DFT results

## germanium ditelluride [P-3m1, trigonal]
HSE06 hybrid DFT results
volume per atom: 27.0 Å^3/atom

## V<sub>3</sub>Fe [Pm-3n, cubic]
r2SCAN meta-GGA results
remark: without LO-TO splitting
ω<sub>max</sub>(Γ): 369 cm-1